Computed values

1. indium phosphide, sulfur atom occupying a phosphorus lattice site (S_P), 1/16 substitution: DFT-PBE substitution energy 0.2 eV
2. WVS4 [No. 187], niobium atom occupying a tungsten lattice site (Nb_W), 1/4 substitution: PBE+D3(BJ) substitution energy -0.5 eV
3. SnPtS3Se [No. 6], gallium atom occupying a tin lattice site (Ga_Sn), 1/4 substitution: r2SCAN+rVV10 (remark: doubtful: it includes the strain energy of another functional's geometry) substitution energy 0.5 eV
4. Mg2SnSe3 [No. 71], gallium atom occupying a tin lattice site (Ga_Sn), 1/5 substitution: DFT (LDA) (remark: doubtful: it includes the strain energy of another functional's geometry) substitution energy 0.1 eV
5. layered hexagonal aluminum nitride, oxygen atom occupying a nitrogen lattice site (O_N), 1/24 substitution: DFT-r2SCAN substitution energy 0.8 eV
6. ordered HgS0.5Se0.5 [No. 156], cadmium atom occupying a mercury lattice site (Cd_Hg) (site 3 of 6), 1/18 substitution: MACE-MPA-0 (machine-learned potential) substitution energy -1.0 eV
7. ordered In0.5Ga0.5S [No. 186], cobalt atom occupying an indium lattice site (Co_In), 1/8 substitution: PET-OMat-S+D3(BJ) (machine-learned potential) substitution energy 1.8 eV
8. Sc4Ir7Si6 [Im-3m], Ti substituting for Sc, 1 in 8: AM05 (remark: doubtful: it includes the strain energy of another functional's geometry) substitution energy 0.7 eV